DFT results

At the r²SCAN molecular dynamics level, the recoil ejection of Ga(OH) from the surface of mixed OH/H$_2$O-terminated GaN(0001), 3:1 OH:H$_2$O over the top Ga atoms (Ga(OH) launched as a whole with 11.01 eV along the outward normal, its Ga having 3 bonds to surface N and lying 2.34 Å below the outermost atom, 1.05 nm² surface cell, T = 0 K, single trajectory) shows an upward displacement of the Ga(OH) after 11.8 fs of 0.57 angstrom, an upward displacement of the Ga(OH) after 22.3 fs of 1.02 angstrom, an upward displacement of the Ga(OH) after 37.3 fs of 1.54 angstrom, an upward displacement of the Ga(OH) after 56.8 fs of 2.02 angstrom, an upward displacement of the Ga(OH) after 82.3 fs of 2.52 angstrom and an upward displacement of the Ga(OH) after 112.3 fs of 3.01 angstrom.